Calculated properties

At the HSE06 level, AgCuSn2 in P4/mmm (remark: doubtful) shows a DOS within ~0.2 eV of EF of 0.294 states/eV per atom and a mean carrier speed at the Fermi energy of 10.53 10⁵ m/s.

At the PBEsol level, V3W2Al in P4/mmm shows a DOS within ~0.2 eV of EF of 0.751 states/eV per atom, a GH of 87.25 GPa, an aggregate Young's modulus Y (VRH) of 230.0 GPa, a c11 of 358.3 GPa, a c12 of 158.3 GPa and a c13 of 136.9 GPa.